First-principles data

We ran r2SCAN+rVV10 on IrAsS (space group Pca21) and found that its net magnetic moment μ is 0.00 Bohr magnetons per atom.

When AsSBr (space group Ama2, No. 40) is calculated with HSE06+D3, the net magnetic moment μ is 0.00 Bohr magnetons per atom.

We ran r2SCAN+rVV10 on RbSnP (space group P6_3mc, No. 186) and found that its net magnetic moment μ is 0.00 Bohr magnetons per atom.

When MgPbSn (space group R3m, No. 160) is calculated with r²SCAN, the net magnetic moment μ is 0.00 Bohr magnetons per atom.

We ran rev-vdW-DF2 on PtTe (space group R-3m, No. 166) and found that its net magnetic moment μ is 0.00 Bohr magnetons per atom.

We ran vdW-DF-cx on As2Te2S (space group R-3m, No. 166) and found that its net magnetic moment μ is 0.00 Bohr magnetons per atom.

When Rh2AlSi (space group Fm-3m) is calculated with r²SCAN, the net magnetic moment μ is 0.18 Bohr magnetons per atom.

When B2SeS (space group P6_3mc, No. 186) is calculated with r²SCAN, the net magnetic moment μ is 0.00 Bohr magnetons per atom.

When SrTe2O6 (space group P3, No. 143) is calculated with r²SCAN, the net magnetic moment μ is 0.00 Bohr magnetons per atom.

We ran r2SCAN+rVV10 on Ca6Tl5F2 (space group I4/mmm, No. 139) and found that its net magnetic moment μ is 0.00 Bohr magnetons per atom.

When LiGe (space group Cmcm, No. 63) is calculated with r²SCAN, the net magnetic moment μ is 0.00 Bohr magnetons per atom.

When LaZrN2 (space group P63/mmc) is calculated with r2SCAN+rVV10, the net magnetic moment μ is 0.00 Bohr magnetons per atom.

When ZrOF2·6H2O (space group P2/m, No. 10) is calculated with r²SCAN, the net magnetic moment μ is 0.00 Bohr magnetons per atom.

We ran r²SCAN on ScFeIr6 (space group Fm-3m, No. 225) and found that its net magnetic moment μ is 0.00 Bohr magnetons per atom.

When Mg2RhIn2 (space group I4/mmm, No. 139) is calculated with r²SCAN, the net magnetic moment μ is 0.00 Bohr magnetons per atom.

We ran PBEsol on Pd2Cu3Hg4In (space group P4/mmm, No. 123) and found that its net magnetic moment μ is 0.00 Bohr magnetons per atom.

When Ag2Cd (space group Cmcm, No. 63) is calculated with r²SCAN, the net magnetic moment μ is 0.00 Bohr magnetons per atom.

We ran r2SCAN+D4 on NbIO2F4 (space group C2, No. 5) and found that its net magnetic moment μ is 0.00 Bohr magnetons per atom.

We ran PBEsol on CsLaGeS4 (space group P2_1, No. 4) and found that its net magnetic moment μ is 0.00 Bohr magnetons per atom.

We ran r2SCAN+rVV10 on Rb3CuSi4 (space group Pmmn, No. 59) and found that its net magnetic moment μ is 0.00 Bohr magnetons per atom.

We ran r²SCAN on ThBeSn (space group P6_3/mmc, No. 194) and found that its net magnetic moment μ is 0.00 Bohr magnetons per atom.

We ran optB86b-vdW on tetragonal yttrium oxide fluoride (space group P4/nmm, No. 129) and found that its net magnetic moment μ is 0.00 Bohr magnetons per atom.

When BaMo3As3 (space group P63/m) is calculated with r2SCAN+rVV10, the net magnetic moment μ is 0.00 Bohr magnetons per atom.

We ran LDA on Na2PdPt (space group Fm-3m, No. 225) and found that its net magnetic moment μ is 0.00 Bohr magnetons per atom.

When Na3PO4 (tribasic sodium phosphate) (space group C2, No. 5) is calculated with r2SCAN+rVV10, the net magnetic moment μ is 0.00 Bohr magnetons per atom.

We ran r2SCAN+rVV10 on YScCF2 (space group P3m1, No. 156) and found that its net magnetic moment μ is 0.00 Bohr magnetons per atom.

When Na2ThP2 (space group P-3m1, No. 164) is calculated with r²SCAN, the net magnetic moment μ is 0.00 Bohr magnetons per atom.

We ran PBEsol on CdSn3P8 (space group R-3, No. 148) and found that its net magnetic moment μ is 0.00 Bohr magnetons per atom.

We ran r2SCAN+rVV10 on CsHg2ScCl6 (space group I-4m2, No. 119) and found that its net magnetic moment μ is 0.00 Bohr magnetons per atom.

When Rb2WN2F2 (space group Fmm2, No. 42) is calculated with r²SCAN, the net magnetic moment μ is 0.00 Bohr magnetons per atom.

When RaSn(BO3)2 (space group R-3, No. 148) is calculated with r2SCAN+rVV10, the net magnetic moment μ is 0.00 Bohr magnetons per atom.

When Sc3NiC4 (space group Immm) is calculated with r²SCAN, the net magnetic moment μ is 0.00 Bohr magnetons per atom.